Calculated properties

crystal & space group & system & method & result \\
\hline
Sc3Ni4Al & R-3m & - & r²SCAN & volume 14.6 A^3/atom \\
GdGaO3 & Pnma & interstitial O & r²SCAN & binding energy (BE) of one additional O atom -1.96 eV; effective volume of one added oxygen atom 11.1 Å³; M_tot(host cell + one O atom) − M_tot(host cell) 0.00 μ_B \\